Calculated properties

Within DFT-r2SCAN, Zr3PdPt2Zn2Al [Amm2, no. 38] is found to have a ħω_p (intraband, unscreened) of 3.59 eV, a smallest principal Drude plasma energy ħω_p of 2.02 eV, a ħω of the lowest plasmon of 14.38 eV, an αs (opaque sample) of 43 %, a daylight transmission at 10 nm thickness of 18 % and a width of the energy range where the principal components of Re ε differ in sign of 0.00 eV.
Ca3Mn(SO4)2(OH)6·3H2O [P6_3/mmc, no. 194] was studied in r2SCAN+U shifted to the HSE06 gap, where its refractive index in the long-wavelength limit equals 1.65, its optical dielectric constant equals 2.71, its RI at 589 nm equals 1.67, its static electronic birefringence equals 0.029, its birefringence Δn at 589 nm equals 0.031 and its Abbe number equals 42. Measurements on Ca3Mn(SO4)2(OH)6(H2O)3 (despujolsite, P-62c) find a refractive index of 1.682 (single crystal, at 589 nm, along c).
Within DFT-r2SCAN, Pt2Zn3In2 [P63/mmc] is found to have a real part of the dielectric function at 633 nm of -11 and an imaginary part of the dielectric constant at a wavelength of 633 nm of 8.5.
the thallium iron tungsten oxide TlFeW2O8 [P-3m1, no. 164] was studied in r2SCAN+U, where its Fe-projected spin moment magnitude from a calculation with spin-orbit coupling equals 4.07 μ_B.
La4MnOSe6 [P6_3mc, no. 186] was studied in r2SCAN shifted to the HSE06 gap, where its refractive index in the long-wavelength limit equals 2.65, its optical dielectric constant equals 7.00, its RI at 589 nm equals 2.84, its static electronic birefringence equals 0.032, its birefringence Δn at 589 nm equals 0.046 and its Abbe number equals 10.
the sodium silver plutonium telluride Na2Ag2PuTe4 [C2/m, no. 12] was studied in r2SCAN+rVV10, where its mean Bader atomic volume of sodium equals 10.5 Å^3, its mean Bader atomic volume of silver equals 21.5 Å^3, its mean Bader atomic volume of plutonium equals 21.8 Å^3 and its mean Bader atomic volume of tellurium equals 42.0 Å^3.
Within r2SCAN+rVV10, Na2Mg2(C2O4)3·2H2O [P2_1/c, no. 14] is found to have an avg. Bader charge (Na) of 0.90 e, an avg. Bader charge (Mg) of 1.77 e, an avg. Bader charge (H) of 0.65 e, an avg. Bader charge (C) of 1.75 e and an avg. Bader charge (O) of -1.32 e.
the thallium zinc indium bromide TlZnInBr4 [P2_1/m, no. 11] was studied in r2SCAN+rVV10, where its computed minimum vertical gap between the valence and conduction bands equals 3.27 eV and its computed fundamental gap including spin–orbit effects equals 2.92 eV.
Within DFT-r2SCAN, intermetallic Ca2Zn [I4/mmm, no. 139] is found to have a 3d orbital population per Zn atom (occupied states) of 10 and an occupied Zn 3d band center relative to the Fermi level of -7.15 eV.
intermetallic Mg5InAl [P4/mmm, no. 123] was studied in DFT-r2SCAN, where its perceptual lightness L* equals 91, its a* value equals -1, its colour coordinate b* equals -1 and its chroma C* equals 1.
intermetallic SrIn2Bi [P4/mmm, no. 123] was studied in r2SCAN+rVV10, where its perceptual lightness L* equals 87, its a* value equals 1, its colour coordinate b* equals 1 and its chroma C* equals 2.
Within DFT-r2SCAN, intermetallic YbAuCd [Pnma, no. 62] is found to have a closest Au–Cd contact distance of 2.83 Å and a closest Yb–Au contact distance of 3.04 Å.